DFT results

Q: What does ωB97X-D3(BJ) give for gaseous SeO2F (name: fluorodioxoselenium)?
A: The distance between the central Se atom and a coordinating O atom is 1.606 angstrom, the distance between the selenium and fluorine atoms is 1.731 angstrom, the F–Se–O valence angle is 104 ° and the angle O-Se-O is 119 °.

Task: estimate the ωB97X-D3(BJ) result for gaseous SeO2⁻ (doublet, anion of: selenium dioxide).
Answer: distance between the central Se atom and a coordinating O atom 1.663 angstrom and angle O-Se-O 112 °